{"formula": "thermal ALD of Pt on Pt(111) from Pt(CH3)2(cod), then N2H4", "case": "doses: 10 Pa for 2 s then 100 Pa for 10 s, with 5 s purges, cod: 1,5-cyclooctadiene", "xc": "a mean-field microkinetic model on optB88-vdW//rev-vdW-DF2 (worse than guessing on published processes)", "remark": "this model missed its lab check; the precursor already loosens a ligand as it lands; the model has no sink for the precursor's carbon, so any that stays limits growth; self-limited growth, with solid C favoured", "net Pt growth per cycle (400 °C) [atoms/nm²]": 1.6}